Calculated properties

Cs2CuAlBr6 (P4/mmm, #123); revPBE; near-Fermi-level density of states (DOS, window half-width ≈ 0.2 eV): 0.115 states/eV per atom
bcc V, +1.5% biaxial strain parallel to (110); DFT-r2SCAN; near-Fermi-level density of states (DOS, window half-width ≈ 0.2 eV): 1.677 states/eV per atom; mean Fermi velocity ⟨vF⟩: 4.057 10⁵ m/s; strain energy: 2.490 meV/atom; direction-averaged in-plane stress σip (positive for tension): 1.885 GPa
PtBi2 (P-3m1, #164); DFT-PBEsol; near-Fermi-level density of states (DOS, window half-width ≈ 0.2 eV): 0.603 states/eV per atom; mean Fermi velocity ⟨vF⟩: 8.287 10⁵ m/s
W2Mo (P-3m1, #164); DFT-PBEsol; near-Fermi-level density of states (DOS, window half-width ≈ 0.2 eV): 0.498 states/eV per atom; mean Fermi velocity ⟨vF⟩: 7.931 10⁵ m/s